Formula & Symmetry & Case & Method & Remark & Result \\
\hline
amorphous In-Ga oxide (In:Ga = 1:2) & - & O atom (neighbours Ga at 1.87 Å (which has 4 O), In at 2.11 Å (5 O), In at 2.19 Å (6 O); 2.53 Å from the defect) at an O vacancy (charge +2; the missing O was bonded to 3 Ga; nearest metals Ga at 1.9 Å, Ga at 2.2 Å, Ga at 2.6 Å, In at 2.8 Å and Ga at 3.1 Å), 1 eV broadening, energy scale calibrated to ZnO's measured peak & r²SCAN with half a core hole & not checked against measurements; a learned potential made the glass; includes a lasting rearrangement of the glass & peak absorption cross section at the oxygen K edge (1st peak out of 2) 0.93 Mb; oxygen K-edge photoabsorption cross section at peak 2 of 2 1.16 Mb \\
β-Si3N4 (0001) surface without adsorbates & - & Ga atom (in C2H5Ga; bonded to C, and to 3 N of the surface) of reacted GaEt3 (split into C2H5Ga (on N) and 2 × C2H5 (on Si)), surface coverage 0.67 nm⁻² & r²SCAN ΔSCF on r²SCAN+rVV10 geometries & its lab check passed, but had no case like this; the surface is metastable, as it has a lower form; its calibration, in a metal, may not carry over; other products may be lower & EB(Ga 2p3/2) (adsorbate-free surface E_vac = 0, calibrated to one experimental line) 1122.96 eV \\
amorphous In-Ga-Zn-O (In:Ga:Zn = 4:2:3) & - & mean spectrum of 8 random O atoms, defect-free quenched configuration #5, spectral broadening 1 eV, measured ZnO peak used as the energy calibration standard & LAK with a full core hole on r²SCAN geometries & such values missed their lab check; a learned potential made the glass & oxygen K-edge XAS onset (0.25 Mb cross-section threshold) 531.96 eV; spectral centroid Ec of the oxygen K-edge absorption in the range 528 to 548 eV 538.46 eV; 1st peak energy in O K-XANES (of 3 peaks) 534.3 eV; O K-edge photoabsorption peak location (no. 2 of 3) 535.9 eV; oxygen K-edge NEXAFS peak position (3rd peak out of 3) 538.7 eV \\
ordered Hf0.5Zr0.5O2 & Pc & (W_Hf–Ga_Hf) defect complex, polar orthorhombic phase, Hf/Zr in alternating (001) planes, q = -1, S = 1, approx. C1 symmetry & PBEsol on HSE06 geometries & - & total spin population on the Ga atoms 0.01 electrons; total spin population on the Hf atoms 0.05 electrons; total spin population on the O atoms 0.47 electrons; total spin population on the W atoms 1.36 electrons; total spin population on the Zr atoms 0.11 electrons \\
cubic InP & F-43m & (P_In–P_In) defect complex, charge -1, spin 1/2, about C1 symmetry, nucleus: P with 2 P at 2.23 to 2.24 Å, part of the defect and with the most spin & PBEsol on HSE06 geometries & this charge is never the stable one & ∫(ρ↑ − ρ↓) dV over the atom's Voronoi cell 0.315 electrons \\
hydroxylated m-ZrO2(001) slab carrying 7.5 bridging OH groups per square nanometre & - & reaction O-H* + InMe3 → O-InMe2* + CH4 (first ligand exchange), simulation cell of area 1.07 nm² & r²SCAN+rVV10 & not checked against measurements & E_ads before reaction (negative = bound) -1.17 eV; net energy change from isolated reactants to isolated products -2.08 eV; ΔE_rxn (separated reactants → separated products, best site found) -2.16 eV; pre-desorption reaction energy E_rxn (vs. separated reactants) -2.33 eV; desorption energy of the gas-phase product 0.26 eV \\
zinc blende GaAs & - & (Se_As–Be_Ga) defect complex, charge-state-specific ground-state geometry & DFT-r2SCAN & - & P_min (q = 0), lowest principal value of the elastic dipole tensor Pij (P > 0 for expansion) -4.6 eV; P2 (q = 0), elastic dipole tensor eigenvalue with P1 ≤ P2 ≤ P3 (positive for expansion) -4.6 eV; largest eigenvalue of the defect force-dipole tensor at charge 0 (positive when the defect expands the lattice) -4.3 eV \\
one hydrogen atom on free-standing monolayer hexagonal BN with a B monovacancy whose 3 surrounding atoms are replaced by O & - & - & r²SCAN+rVV10 & not checked against measurements; roughly relaxed, and needn't be a minimum or a saddle & energy relative to the isolated atom, pinned at the widest channel's narrowest point 0.92 eV \\
Si2N2O & Cmc21 & Sc_Si, charge-state-specific ground-state geometry & DFT-HSE06 & not checked against measurements & formation enthalpy change ΔHf of the defect (q = -1, EF = E_VBM) at -1.5% hydrostatic volumetric strain 194 meV; formation enthalpy change ΔHf of the defect (q = -1, EF = E_VBM) at +1.5% hydrostatic volumetric strain -206 meV; E_form(ε_biax = -2%) − E_form(ε_biax = 0), (001) plane, q = -1, EF = EV 451 meV; E_form(ε_biax = +2%) − E_form(ε_biax = 0), (001) plane, q = -1, EF = EV -561 meV; ΔE^f (q = -1, EF = Ev, σ ∥ [100], ε = -1%) 133 meV; ΔE^f (q = -1, EF = Ev, σ ∥ [100], ε = +1%) -146 meV \\
adsorbed Mg cluster of size n = 4 on Al(111) & - & lowest total energy among the structures sampled, no cluster-surface reaction & RPBE & the same calculation in r2SCAN+rVV10 missed its lab check & per-atom dissociation energy of the supported cluster into isolated adatoms 0.27 eV; formation energy per atom relative to the bulk metal 0.25 eV; mean adsorption energy per atom relative to free atoms (positive = exothermic) 1.08 eV; dissociation energy into adsorbed 2-atom and 2-atom clusters 0.54 eV \\
α-cristobalite SiO2(101) surface with 4.9 single silanol groups per nm² & - & band of the Si-O stretch of OH bonded to Si (one mode per cell) at the reacting site after the step O-H* + InMe3 → O-InMe2* + CH4, simulation cell of 1.6 nm² & rev-vdW-DF2 & such values missed their lab check in r2SCAN+rVV10; the product may have lower forms & harmonic vibrational frequency 894 cm⁻¹ \\
Ru(10-10) with one top-layer Ru atom replaced by Zr & - & - & r²SCAN+rVV10 on rescaled rev-vdW-DF2 geometries & the same calculation in rev-vdW-DF2 missed its lab check on pure metals & Zr-for-Ru substitution energy vs. solid zirconium and ruthenium -1.99 eV; E_seg (vs. equivalent site 4.6 Å deep, negative when this site is preferred) -1.56 eV \\
cluster of 2 rhenium atoms on an octahedrally coordinated (1T) SnS2 monolayer & - & lowest-energy isomer located, incl. any surface reaction & rev-vdW-DF2 & the same calculation in r2SCAN+rVV10 missed its lab check; it reacts with the surface, and a lower structure may well be missing & formation energy per atom relative to the bulk metal 1.78 eV; mean adsorption energy per atom relative to free atoms (positive = exothermic) 6.30 eV \\
amorphous Ga-Zn-O with Ga:Zn = 2:1 & - & O atom (bonded to 3 Ga; to 2 Ga and 1 Zn without the defect; 2.98 Å from the defect) at an O vacancy holding two H (charge +2; as one H on metal and a hydroxyl; the missing O was bonded to 2 Ga and 1 Zn; nearest metals Ga at 1.7 Å, Zn at 2.0 Å, Ga at 2.5 Å, Zn at 2.9 Å and Ga at 3.1 Å) & DFT-r2SCAN & such values missed their lab check; a learned potential made the glass; includes a lasting rearrangement of the glass & ¹⁷O quadrupolar coupling constant C_Q 5.10 MHz; quadrupolar asymmetry 0.29 \\
a-InGaZnO4 surface with an areal OH density of 6.9 × 10¹⁴ cm⁻² & - & reaction OH* + HCOOH → O2CH* + H2O (surface group's replacement), simulation cell of area 1.16 nm² & r²SCAN+rVV10 & not checked against measurements; no saddle was found; one patch of a glass that a learned potential made; the barrier from the intact adsorbed state is unknown & activation energy measured from the first image of the path 0.00 eV; effective activation barrier E_eff (maximum height of any state above any preceding state, desorption included) 0.82 eV \\
HfO2 & Pca21 & chromium interstitial migration, path: the lowest for long-range travel along one line, charge 0 & DFT-HSE06 & a change of spin could lower the barrier; not checked against measurements & activation barrier for hopping 2.25 eV; volume of migration, defined as +∂Em/∂p 7.0 Å³ \\